Calculations on a substrate-free Hf0.5Zr0.5O2 film with a thickness of 6 cation layers, cut parallel to the (001) plane of the polar Pca21 crystal (P along c, Hf/Zr alternating planes, 1×2, +P face capped with 2 OH⁻ and −P face with 2 H⁺, 2×Sc_Hf and 1×V_O per 53 Å² cell, dopants in the centre layers) with r2SCAN on r2SCAN+rVV10 geometries (remark: not checked against measurements; includes a rearrangement of a face) yield a scandium dissolution energy (bixbyite Sc2O3 in, monoclinic HfO2 out) of 0.130 eV per Sc.